Compound	Symmetry	Case	Method	Result	lab value
cubic SnTe	-	uniaxial [111] strain of +0.5%	HSE06	absorption edge at α = 10 μm⁻¹ 0.860 eV; optical reflectivity at a wavelength of 589 nm 76.46 %; n at 589 nm 3.887; 589 nm extinction coefficient 6.494; n at 193 nm 1.469; 193 nm extinction coefficient 1.414	unstrained SnTe (Fm-3m): refractive index = 6.5
ScAg2BiS4	P2/m	-	HSE06	absorption edge at α = 10 μm⁻¹ 2.655 eV; optical reflectivity at a wavelength of 589 nm 30.69 %; n at 589 nm 3.485; 589 nm extinction coefficient 0.000; n at 193 nm 1.613; 193 nm extinction coefficient 1.936	-
BeCu2GeS4	I-4, tetragonal	(001) biaxial strain, ε = -1.5%	HSE06	absorption edge at α = 10 μm⁻¹ 3.145 eV; optical reflectivity at a wavelength of 589 nm 20.61 %; n at 589 nm 2.663; 589 nm extinction coefficient 0.000; n at 193 nm 2.970; 193 nm extinction coefficient 1.258	-
CaGaNO	Pca2_1, orthorhombic	-	AK13	absorption edge at α = 10 μm⁻¹ 4.844 eV; n at 589 nm 1.969; n at 193 nm 2.454; 193 nm extinction coefficient 0.695	-